First-principles data

When an interstitial N2 molecule in amorphous InGaZnO4 (cooled at 270 K/ps) (mean over sites beside voids) is calculated with DD-PBE0 + transition-state theory with r2SCAN prefactors (remark: a learned potential made the glass; not checked against measurements; a lower hop is often missed; one hop doesn't show how mobile it is), the log10 k for the minimum-barrier hop of N2 to a new site (k in s⁻¹), q = 0, at 100 °C is -13.9, the log10 k for the minimum-barrier hop of N2 to a new site (k in s⁻¹), q = 0, at 250 °C is -6.4 and the log10 k for the minimum-barrier hop of N2 to a new site (k in s⁻¹), q = 0, at 400 °C is -2.3.